DFT results

* LiMnPO4 (space group Pnma), cutoff: 4.4, rate: 1, voltage: 3.67, barrier: 0.35: PyBaMM delivered cathode specific energy in the modeled cell 618 Wh/kg, specific discharge capacity of the cathode in the simulated cell 169 mAh/g, simulated average cell voltage during discharge 3.65 V